Computed values

Formula & System & Functional & Remark & Result \\
\hline
H/Si(110) (H-capped everywhere but the reacting site) & band of the bend of GeH bonded to Ge and two Si (2 modes per cell) at the reacting site before the step Cl* + H* → HCl(g) (at two bonded surface atoms (Ge-Cl and Ge-H)), cell area 1.3 nm² & r2SCAN+rVV10 & not checked against measurements; this method's intensities are noisy on Si and Ge, and weak ones by twofold or more & out-of-plane IR intensity per cell 1.2 km/mol \\
hydroxylated (101) face of α-cristobalite SiO$_2$ with 4.9 OH nm⁻² present as single silanols & band of the O-H stretch of OH bonded to Hf (one mode per cell) at the reacting site after the step Hf-O-H* + ZrCl4 → Hf-O-ZrCl3* + HCl (earlier: HfCl4 binds at O-H and loses Cl as HCl, then H2O replaces the grafted group's Cl with OH, releasing HCl (three times)), cell area 1.6 nm² & DFT (PBEsol) & not checked against measurements; the product may have lower forms; rough, from few k-points & sum of the two in-plane components of the infrared intensity per cell 160 km/mol \\
β-Si3N4(0001) with 6.0 NH2 and 6.0 NH per nm² & band of the bend of NH bonded to two Si (the 4th highest in wavenumber of 4 such; one mode per cell) at the reacting site after the step N-H* + Si(nPr)Cl3 → N-Si(nPr)Cl2* + HCl, 1.5 nm² cell & rev-vdW-DF2 & not checked against measurements; the product may have lower forms & out-of-plane IR intensity per cell 1.6 km/mol \\